the aqueous cleavage of the Ge-O bond of GeF3-OSi(OH)3 (a cluster model of a silicate of Ge) by OH⁻ (3 further explicit waters, etchant at 1 mol/L, associative path) was studied in r2SCAN-D4/SMD//B3LYP-D4 (remark: this method missed its lab check), where its Gibbs energy of the fifth intermediate relative to the separated reactants (adduct, 25 °C) equals -117.5 kJ/mol, its Gibbs energy of the sixth transition state relative to the separated reactants (Ge-O breaks, 25 °C) equals -112.0 kJ/mol and its Gibbs energy of the product complex relative to the separated reactants (25 °C) equals -131.6 kJ/mol. a short-circuited TiN(111)/Hf₀.₅Zr₀.₅O₂(001)/TiN(111) capacitor with a polar Pca2_1 film and Ti-terminated electrodes (8 cation planes thick, ordered alloy, rock-salt TiN strained to fit the film, abrupt single-domain model, polarization counted from cubic fluorite, with V in place of all the outermost cations and 1/2 O added for each outermost cation at its top interface, polarized toward the top interface) was studied in spin-polarized r2SCAN+rVV10 on geometries relaxed without spin (remark: the same calculation in HSE06 missed its lab check; sensitive to spin), where its electron barrier (interface that the polarization points away from) equals 1.05 eV, its electron barrier (interface that the polarization points toward) equals 2.30 eV, its hole barrier (interface that the polarization points away from) equals 3.57 eV and its hole barrier (interface that the polarization points toward) equals 2.33 eV. the SiClN(CH₃)₂* → N(CH₃)₂* + SiCl* step on the ScSi(010) slab with Sc and Si in its terminating layer (bulk axis order c < a < b) was studied in r2SCAN+rVV10//rev-vdW-DF2 (remark: the same calculation in rev-vdW-DF2 missed its lab check; further bonds break past the saddle), where its activation barrier from the adsorbed reactant equals 0.70 eV. Within DFT (r2SCAN), a Fe interstitial in m-hafnium dioxide (net spin 2 μB at charge 0 and 1 μB at charge -1) (remark: the host also self-traps holes; such values missed their lab check) is found to have an emission width at 0 K (hole capture at charge -1) of 0.40 eV. the reaction Si3H8* → SiH3SiH2* + SiH3* on Si-terminated tetragonal MoSi2(112) precovered with 5.6 I per nm² (1.24 nm² cell) was studied in rev-vdW-DF2 (remark: this method missed its lab check on clean surfaces' barriers; the surface itself rearranges; the layer rearranges into a higher form than its reference, and a lower one may exist; the barrier may be far too high, as the path may not begin at the reactant's lowest pose; the search may have missed a lower arrangement of the layer; only an estimate, as no saddle converged), where its reverse activation barrier from the separately adsorbed products equals 2.46 eV. A Ca-on-Hf substitution in hafnium monocarbide (HfC) (Fm3̄m, No. 225) was studied in DFT (r2SCAN), where its Bader charge of Ca equals 1.30 e, its magnetic moment of Ca equals 0 μB, its relaxation volume equals 5.3 Å³ and its shortest Ca-C distance equals 2.42 Å. Within PBE0-D3(BJ)/SMD//B3LYP-D4 with no outer waters, the aqueous conversion of [La(C2H7O7P2)(H2O)7]²⁺ (capped square antiprismatic, singlet, ligand bound by 2 phosphoryl O, protonated at alcohol O and phosphoryl O ×3) to [La(C2H7O7P2)(H2O)8]²⁺ (capped square antiprismatic, singlet, ligand bound by 1 phosphoryl O, protonated at alcohol O and phosphoryl O ×3) (balanced by liquid water; ligand, in any protonation state: 1-hydroxyethane-1,1-diphosphonate) (remark: not checked against measurements) is found to have a standard Gibbs energy change at 25 °C of 18.3 kJ/mol. An In atom (bonded to 6 O; 3.86 Å from the defect) at an O vacancy (charge 0; the missing O was bonded to 1 In and 3 Zn; nearest metals Zn at 1.9 Å, In at 2.2 Å, Zn at 2.3 Å, Zn at 2.3 Å and In at 3.3 Å) in amorphous In-Zn oxide (In:Zn = 2:1) was studied in LAK on r2SCAN geometries (remark: such values missed their lab check, which had only other elements; a learned potential made the glass; includes a lasting rearrangement of the glass), where its quadrupole coupling C_Q of ¹¹⁵In equals 269 MHz. Within DFT (r2SCAN), a Zn atom (bonded to 4 O; 3.95 Å from the defect) at an O vacancy holding two H (charge 0; as two H on metals; the missing O was bonded to 1 Ga and 3 Zn; nearest metals Zn at 2.0 Å, Ga at 2.2 Å, Zn at 2.3 Å, Zn at 2.3 Å and Ga at 3.3 Å) in amorphous Ga-Zn-O with Ga:Zn = 1:2 (remark: not checked against measurements; a learned potential made the glass; with the core hole its sign may differ) is found to have an initial-state Zn 1s binding-energy shift (relative to its element's mean in the defect-free film) of -0.04 eV and an initial-state Zn 1s binding-energy shift (relative to the same atom without the defect) of -0.17 eV. An H atom (neighbours Ga at 1.75 Å (which has 4 O), In at 1.95 Å (4 O); nearest O at 2.61 and 2.79 Å) at an O vacancy holding one H (charge +1; as H on metal; the missing O was bonded to 1 In, 1 Ga and 1 Zn; nearest metals Ga at 1.9 Å, In at 2.2 Å, Zn at 2.2 Å, Ga at 3.4 Å and Ga at 3.6 Å) in non-crystalline In–Ga–Zn oxide with [In]:[Ga]:[Zn] = 1:4:1 was studied in DFT (r2SCAN) (remark: such values missed their lab check, which had only other elements; a learned potential made the glass), where its quadrupole coupling C_Q of ²H equals 0.061 MHz and its field-gradient asymmetry η equals 0.21. The reaction O-SiHMe2* + O3 → O-SiHMe(OOOMe)* (oxidant's insertion; following O-H* + SiH2Me2 → O-SiHMe2* + H2; the grafted Si is bonded to one O of the surface) on α-cristobalite SiO₂(101) terminated by 4.9 non-geminal single silanol groups per nm² (1.63 nm² cell) was studied in transition-state theory on HSE06-D3(BJ)//r2SCAN+rVV10 (remark: not checked against measurements; a lower path may exist; a spin crossing wasn't calculated; one determinant describes ozone poorly; other bonds change too), where its log10 of the rate constant of crossing the barrier in s⁻¹ (from the adsorbed state, 300 °C) equals 1.9 and its log10 of the rate constant of crossing the barrier in s⁻¹ (from the adsorbed state, 400 °C) equals 3.3. Within HSE06 on r2SCAN geometries, Zn2SnO4 (P4122) with Ti on 12.5% of the Sn sites (1.5×10²¹ cm⁻³) (periodic array of neutral dopants, at the undoped r2SCAN lattice, no spin-orbit coupling) (remark: not checked against measurements) is found to have a number of free carriers per dopant in the host's bands of 0.00 and a calculated band gap of the undoped host of 3.226 eV. Within HSE06 on r2SCAN geometries, a Ga atom (bonded to 4 O at 1.82 to 1.89 Å) in amorphous In-Ga-O with In:Ga = 1:5 (defect-free, quenched sample 3) (remark: such values missed their lab check; a learned potential made the glass) is found to have a quadrupole coupling C_Q of ⁷¹Ga of -19.1 MHz. Within harmonic transition-state theory on r2SCAN+rVV10//rev-vdW-DF2, the reaction Ru(Me-amd)2(CO)2* → Ru(Me-amd)2(CO)* + CO* on Ru(0001) precovered with 7.5 O per nm² (1.59 nm² cell, Me-amd: N,N'-dimethylacetamidinate) (remark: the same calculation in rev-vdW-DF2 missed its lab check on clean surfaces' barriers; the barrier may be far too high, as the path may not begin at the reactant's lowest pose; may be too fast, as any rise to the separated fragments isn't counted) is found to have a log10 of the forward rate constant in s⁻¹ (200 °C) of 4.9, a log10 of the forward rate constant in s⁻¹ (300 °C) of 6.4, a log10 of the forward rate constant in s⁻¹ (400 °C) of 7.4 and a log10 of the reaction probability per collision from the gas (300 °C, if the layer doesn't block it) of 0.0. gaseous CoO(CH2CHCH2)(CO)2 was studied in PBE0-D3(BJ)//ωB97X-D3(BJ) (remark: the singlet is spin-contaminated, so the true gap may be twice this; a species has a lower, rearranged form), where its energy of the singlet relative to the triplet equals 28.6 kJ/mol. Within RPBE ΔSCF on r2SCAN+rVV10 geometries, a C atom (bonded to H, 2 C and Hf; one of 5 alike) of intact adsorbed HfCp(NMe2)3 on bare Al(111) (coverage 0.91 per nm²) (remark: not checked against measurements; the hole is probably overscreened in this small cell; a charge-transfer final state, so the main line may lie higher) is found to have a core-level C 1s binding-energy shift (relative to C bonded to H, 2 C and Hf in gaseous HfCp(NMe2)3, after adding the adsorbate-free surface's work function) of -0.22 eV. A Ta-on-Ga substitution in gallium(III) nitride (GaN) (charge +1, spin 1/2, about Cs symmetry, nucleus: Ga with 4 N at 1.94 to 1.98 Å, 3.31 Å from the atom with the most spin) was studied in DD-PBE0 on HSE06 geometries, where its quadrupole coupling eQVzz/h of ⁶⁹Ga equals 8.42 MHz and its net spin on the atom (in its Voronoi cell) equals 0.017 electrons. Within HSE06 on r2SCAN geometries, an In atom (with a share of the trapped electrons; neighbours O at 2.13, 2.15, 2.23 and 2.28 Å; nearest metal Zn at 2.61 Å; 4.44 Å from the defect) at interstitial H (charge -1; as a hydroxyl; nearest metals Zn at 2.3 Å, In at 2.5 Å, Zn at 2.5 Å, Zn at 2.7 Å and In at 3.0 Å) in amorphous In-Zn-O with In:Zn = 1:1 (remark: such values missed their lab check, which had only other elements; a learned potential made the glass; it may ionize in a larger cell; metals trap two of the electrons, and in HSE06 such forms are almost never as stable as charge +1; includes a lasting rearrangement of the glass) is found to have a quadrupole coupling C_Q of ¹¹⁵In of 280 MHz and a field-gradient asymmetry η of 0.69. Within HSE06 on r2SCAN geometries, a Zn atom (bonded to 4 O; 3.45 Å from the defect) at an O vacancy holding one H (charge -1; as H on metal; the missing O was bonded to 1 Ga and 3 Zn; nearest metals Ga at 1.6 Å, Zn at 1.7 Å, Zn at 2.1 Å, Zn at 2.2 Å and Zn at 3.0 Å) in amorphous Ga-Zn-O with Ga:Zn = 1:5 (remark: such values missed their lab check; a learned potential made the glass; it may ionize in a larger cell; metals trap two of the electrons, and in HSE06 such forms are almost never as stable as charge +1) is found to have a quadrupole coupling C_Q of ⁶⁷Zn of 21.2 MHz. Within LAK on r2SCAN geometries, an O atom (bonded to 1 In and 3 Zn; 2.41 Å from the defect) at an O vacancy with one H 3.2 Å away (charge -1; as H on metal; the missing O was bonded to 4 Zn; the metals nearest to the vacant site are Zn at 1.5 Å, Zn at 1.6 Å, Zn at 2.0 Å, Zn at 2.7 Å and Zn at 3.2 Å) in amorphous In-Zn-O with In:Zn = 1:3 (remark: such values missed their lab check; a learned potential made the glass; it may ionize in a larger cell; metals trap two of the electrons, and in HSE06 such forms are almost never as stable as charge +1) is found to have a quadrupole coupling C_Q of ¹⁷O of -1.95 MHz. An O atom (bonded to 1 Ga and 3 Zn; 3.35 Å from the defect) at an O vacancy (charge +2; the missing O was bonded to 1 In and 3 Zn; nearest metals Zn at 2.0 Å, Zn at 2.0 Å, In at 2.4 Å, Zn at 2.5 Å and Zn at 2.9 Å) in non-crystalline In–Ga–Zn oxide with [In]:[Ga]:[Zn] = 1:3:6 was studied in DFT (r2SCAN) (remark: not checked against measurements; a learned potential made the glass; without the cell's charged background, about 0.2 eV higher per unit of positive charge; with the core hole its sign may differ), where its initial-state O 1s binding-energy shift (relative to its element's mean in the defect-free film) equals 0.61 eV and its initial-state O 1s binding-energy shift (relative to the same atom without the defect) equals 0.51 eV. Within hybrid DFT (HSE06), a Ca-on-Al substitution next to a Ca-on-Al substitution in corundum (aluminium oxide) (charge -1, spin 1/2, about C1 symmetry, nucleus: Al with 6 O at 1.82 to 1.97 Å, 1.92 Å from the atom with the most spin) (remark: the isotropic part lacks core polarization) is found to have an isotropic ²⁷Al hyperfine coupling a of -18.2 MHz and an axial ²⁷Al hyperfine coupling b (A∥ = a + 2b) of 0.57 MHz. Within BEEF-vdW on rev-vdW-DF2 geometries, an ordered monolayer of the phosphonic acid C7H9O3P (R-PO(OH)2 → RPO3H* + H*, R = benzyl, H* on a surface anion) on clean rutile SnO₂ (110) surface (4.66 molecules per nm², 2 per cell) (remark: not checked against measurements; sensitive to the slab's thickness; not every molecule is bonded to the surface; a proton has passed between the heads, so the equation gives their average form) is found to have a reaction energy per molecule (from the uncoated surface and the gas, negative if favourable) of -2.22 eV. Within r2SCAN+rVV10, anatase TiO2 with 1 Ga for Ti and 1 Sb for Ti in 16 formula units (lowest arrangement found, stress-free, space group Pm) (remark: not checked against measurements) is found to have a shortest lattice constant of 3.779 Å, a middle lattice constant of 3.789 Å, a longest lattice constant of 9.574 Å, a volume per formula unit of 34.27 Å³ and a largest displacement from an ideal site of 0.10 Å.